compound & space group & functional & result \\
\hline
SiPCl & Pca21 & r²SCAN+D4 & cell volume per atom 23 Å³ per atom \\
LaTi2O5F & Pnma, No. 62 & r²SCAN & magnetic moment per atom 0.0 μB per atom \\